Calculated properties

LiYbAg2Sb2 (#164), (0001)-plane biaxial strain: -3% by SevenNet-l3i5 (machine-learned potential) => mean atomic volume 22.3 Å3/atom
Cd3ZnS2Te2 (#160), (0001)-plane biaxial strain: +1% by GGA-PBEsol => mean atomic volume 28.0 Å3/atom